First-principles data

1. La₅N₄Sb [C2/m]: PBE+D3 volume per atom 22.4 Å3/atom
2. NbSSe [P-3m1]: GFN1-xTB (tight binding) volume per atom 17.0 Å3/atom
3. KInHf₂O₆ [I-42m], at 4 GPa: GGA-PBE volume per atom 12.9 Å3/atom
4. VTi₃Si₄ [Pmmm]: r2SCAN+D3(BJ) volume per atom 13.7 Å3/atom